Within r²SCAN+rVV10, the reaction Si-N + H2 → Si-H + H-N of one molecule with one Si-N bond in amorphous SiBCN with 8% H (modelled as Si28B24N54C8H10) (at one 1.86 Å bond picked for a low transition state, with the attacked Si bonded to 3 N and 1 C, and the leaving N to 3 Si at angles of 107° and 119° to the bond, with the molecule beside it, before it reacts) (remark: the glass is a bond-switching model) is found to have a d(Si–N) between the attacked and leaving atoms of 1.87 angstrom, a Si···H separation of the attacked centre and the guest molecule's attacking atom of 2.66 angstrom, a distance between the molecule's attacking and transferred hydrogen atoms of 0.75 angstrom and a d(N_leaving–H_transferred) of 2.56 angstrom. Within r²SCAN+rVV10, the reaction Si-N + H2S → Si-SH + H-N of one molecule with one Si-N bond in hydrogenated amorphous silicon carbonitride (SiCN:H) with 39% H (modelled as Si36N22C28H54) (at one 1.79 Å bond picked for a low product, with the attacked Si bonded to 4 N, and the leaving N to 3 Si at angles of 112° and 127° to the bond, in the product) (remark: the glass is a bond-switching model) is found to have a d(Si–N) between the attacked and leaving atoms of 3.22 angstrom, a Si–S distance (attacked atom to the molecule's S) of 2.19 angstrom, a d(S_molecule–H_transferred) of 5.02 angstrom and a d(N_leaving–H_transferred) of 1.01 angstrom. Within r²SCAN+rVV10, the reaction Si-N + HBr → Si-Br + H-N of one molecule with one Si-N bond in Si2N2O (amorphous) (at one 1.72 Å bond picked for a low transition state, with the attacked Si bonded to 1 O and 3 N, and the leaving N to 3 Si at angles of 87° and 122° to the bond, in the product) (remark: a learned potential made the glass; the attacked bond doesn't fully break) is found to have a d(Si–N) between the attacked and leaving atoms of 1.84 angstrom, a Si–Br distance (attacked atom to the molecule's Br) of 2.49 angstrom, a d(Br_molecule–H_transferred) of 2.31 angstrom and a d(N_leaving–H_transferred) of 1.03 angstrom.